DFT results

With r2SCAN meta-GGA, we obtain for La₅Ru₃Ga₂ (#199) a density of states at the Fermi level of 0.69 per eV per atom.
Calculations on AgTeSe₄ (#13) with r2SCAN+rVV10 yield a density of states at the Fermi level of 0.35 per eV per atom.
With r2SCAN meta-GGA, we obtain for Zr₂VRh (#123) a density of states at the Fermi level of 0.88 per eV per atom.
With r2SCAN meta-GGA, we obtain for Sr₂Pd₆GaSi (#12) a density of states at the Fermi level of 0.31 per eV per atom.